Computed values

At the Boltzmann equation in r2SCAN+rVV10 level, chalcopyrite CdSnAs2 (temperature: 600) shows a mean ratio of phonon line width to phonon frequency at 600 K (DFT-BTE, r2SCAN) of 3.08 % and a fraction of the phonon thermal conductivity carried by interband tunneling at 600 K (r2SCAN BTE) of 4.15 %.